transition-state theory on ωB97M(2)//PBE0-D3(BJ) gives the gas-phase reaction CdMe2 + H2O → CdMe(OH) + CH4 (remark: not checked against measurements; the barrier from the reactants' complex may be much higher) a lg(k′/s⁻¹) at 200 °C and 100 Pa coreactant partial pressure, pseudo-first-order of -5.8, a lg(k′/s⁻¹) at 300 °C and 100 Pa coreactant partial pressure, pseudo-first-order of -4.0 and a lg(k′/s⁻¹) at 400 °C and 100 Pa coreactant partial pressure, pseudo-first-order of -2.8.
r2SCAN gives aluminum nitride in P63mc (B4 structure, fully relaxed (pure) shear in the (0001)[2-1-10] system) a min. phonon freq. (24.5% shear strain, small-supercell q-points, excl. Γ acoustic modes, imaginary if < 0) of 3.43 THz.
HSE06 on r2SCAN+rVV10 geometries gives a free-standing (100)-cut membrane of rutile-structured TiO2 (P42/mnm) comprising 6 cationic layers (ε∥ = +2% (biaxial), no surface passivation) (remark: this method missed its lab check; the k-mesh can miss a band edge) a depth of the bulk valence band maximum below the average of the two surface vacuum levels of 8.36 eV.
rev-vdW-DF2//r2SCAN+rVV10 predicts that RuO4 adsorbed on the clean α-MoO3(010) surface (adsorbed without dissociation, 0.77/nm²) (remark: not checked against measurements) has an E_ads (negative for stable adsorption) of -0.23 eV.